Calculations on the reaction AlH3(N(CH3)3)* → AlH3* + N(CH3)3* on Al/Ni-terminated NiAl(110) precovered with 1.8 (Cp) per nm² (1.64 nm² cell) with harmonic transition-state theory on r2SCAN+rVV10//rev-vdW-DF2 (remark: the same calculation in rev-vdW-DF2 missed its lab check on clean surfaces' barriers; only an estimate, as no saddle converged; may be too fast, as any rise to the separated fragments isn't counted) yield a log10 kf(200 °C) in s⁻¹ of 2.7, a log10 kf(300 °C) in s⁻¹ of 4.7, a log10 kf(400 °C) in s⁻¹ of 6.1 and a log10(reaction probability per collision from the gas) at 300 °C, site blocking by the layer ignored of 0.0.

Calculations on In in place of one Cu atom 3.7 Å below the Cu(110) surface with RPBE on rescaled rev-vdW-DF2 geometries (remark: the same calculation in rev-vdW-DF2 missed its lab check on pure metals) yield a ΔE for host + InH3(g) → host with In in place of one Cu + 3/2 H2(g) + Cu(s) of -1.33 eV.